{"compound": "Ba₂AsF", "space_group": "P4/nmm, tetragonal", "method": "r2SCAN+rVV10", "E_form [eV atom⁻¹]": -2.4}
{"compound": "Cr₂TiO₄", "space_group": "Fd3̄m, cubic", "method": "r2SCAN+U", "E_form [eV atom⁻¹]": -2.4}